r2SCAN+rVV10 gives the reaction Ru(acac)2(CO)2 → Ru(acac)2(CO)* + CO* (Ru(acac)2(CO)2 = bis(acetylacetonato)dicarbonylruthenium) on clean Co(0001) (cell footprint 1.47 nm²) a Bader charge of the reacting Co atom at the transition state of 0.05 e, a Bader charge of the reacting Ru atom at the transition state of 1.10 e and a Bader charge of the reacting C atom at the transition state of 0.69 e.